r2SCAN+rVV10 gives a top In atom (originally bonded to 3 O and 3 F) carrying 2 dmae (the surface has 2 F fewer; dmae = 2-dimethylaminoethoxide) on fluorinated bixbyite In2O3(111), with 3.4 F per nm² (1.78 nm² cell) (remark: a state may be metastable; crowded by its periodic images) an atoms-in-molecules (AIM) Bader charge of In of 1.99 e, a summed ligand Bader charge of -1.20 e, a distance the In atom is displaced outwards of 0.05 Å, a shortest surface bond of the In atom of 2.10 Å and a number of surface atoms still bonded to the In atom of 4.